DFT (LDA) run on HfSSe (P3m1), -1% uniaxial strain along [11-20] finished: theoretical band gap = 0.28 eV
PBE0 run on NaFeF3 (Cmcm), spins alternating (110) planes finished: theoretical band gap = 4.46 eV
DFT-PBEsol run on HfTi3 (P4/mmm), +6.75% shear strain between [110] and [001] finished: theoretical band gap = 0.00 eV
PBE+D3 run on NaBaCeAsO6 (F-43m), -4.5% biaxial strain in the (001) plane finished: theoretical band gap = 2.09 eV
DFT-r2SCAN run on Ga4AlP5 (R3m), on the lattice of In4AlP5 finished: theoretical band gap = 0.71 eV
LDA (VWN) run on Si-I finished: theoretical band gap = 0.52 eV [measured: band gap = 1.1 eV (bulk)]
DFT-PBEsol run on HCdOF (P63mc) finished: theoretical band gap = 1.98 eV
HSE06@PBE run on AlBN2 (Pmmn) finished: theoretical band gap = 4.68 eV
GW (G0W0@PBE) run on SiHfO4 (Cmmm) finished: theoretical band gap = 3.79 eV [measured: SiHfO4 (amorphous): band gap = 6.0 eV]
HSE06@PBE run on InAl2F9 (P4/mmm) finished: theoretical band gap = 6.82 eV
DFT-PBE run on tetragonal YOCl (P4/nmm) finished: theoretical band gap = 5.12 eV
HSE06@PBE run on ordered Ge0.5Si0.5O2 (C2221) finished: theoretical band gap = 6.14 eV